{"formula": "CsCl-type RuSi", "sg": "Pm-3m, No. 221", "xc": "GGA-PBEsol", "calculated density [g cm⁻³]": 8.715, "average distance from each atom to its closest neighbor [Å]": 2.519, "lattice parameter a [Å]": 2.909, "average nearest-neighbor distance at the 8-coordinate Si site [Å]": 2.519, "experiment": "density = 8.5 g/cm³ (β, B2), a = 2.909 Å (CsCl type)"}
{"formula": "SnVGe2", "sg": "P-4m2", "xc": "GGA-PBEsol", "remark": "doubtful", "average vF [10⁵ m/s]": 2.331}